Calculated properties

Q: What does r2SCAN + spin-orbit coupling give for CsGeSb (P3m1)?
A: The spin splitting of the valence band is 230 meV and the SOC-induced conduction-band spin splitting is 79 meV.

Q: What does r2SCAN meta-GGA give for Zr2Ru (P4/mmm)?
A: The interband part of Im ε(ω) at a photon energy of 3 eV is 18 and the interband part of Im ε(ω) at a photon energy of 5 eV is 11.

Q: What does r2SCAN meta-GGA give for TaPdPt6 (P4/mmm)?
A: The DOS at EF is 0.90 per eV per atom.

Q: What does r2SCAN meta-GGA give for Na3LiSn2O6 (C2/m)?
A: The ΔEf is -1.95 eV atom⁻¹.